First-principles data

crystal & symmetry & system & theory & result \\
\hline
CdMgO$_{5}$Zn$_{3}$ & P1, no. 1 & uniaxial strain ε = +1.2% along [010] & GGA-PBEsol & strain energy 0.506 meV per atom; tension-positive uniaxial stress 1.167 GPa \\
SrCu3InS4 & Ama2 & - & HSE & calculated min. direct gap 2.066 eV \\